| crystal | case | theory | Zr-O distance (bond to the leaving group) [Å] | magnitude of the imaginary frequency [cm-1] |
|---|---|---|---|---|
| transition state in the aqueous cleavage of the Zr-O bond of Zr(OSiH3)2(OH)-OSiH3 (a cluster model of a silicate of Zr) by water | 3 further explicit waters, in pure water, hydrolysis; at this point: Zr-O breaks | B3LYP-D4/C-PCM | 3.430 | 58 |